First-principles data

* carbon (C) (Fd-3m), Tc_C, charge +1, spin 1, about Td symmetry, nucleus: C with 4 C at 1.54 to 1.56 Å, 2.96 Å from the atom with the most spin, mean of 12 alike: r2SCAN on HSE06 geometries atomic spin population (Voronoi partitioning) -0.001 electrons
* 4H-SiC (P63mc), C on Si's site next to P on Si's site, in its lowest form at each charge: hybrid DFT (HSE06) (remark: not checked against measurements) trace of the relaxation volume tensor for q = +1, EF at the VBM -12.7 Å3, V_rel (q = +1, EF = CBM) -12.3 Å3, strain derivative of the defect formation energy, dE_f/dε, for biaxial tension in the (001) plane, q = +1, EF at the VBM 301 meV/%, strain derivative of the defect formation energy for uniaxial stress along [100] (tensile strain positive), charge state +1, EF at the VBM, minimum over defect orientations 113 meV/%, maximum strain derivative of the defect formation energy over orientations, uniaxial tension along [100], charge state +1, Fermi level at the VBM 129 meV/%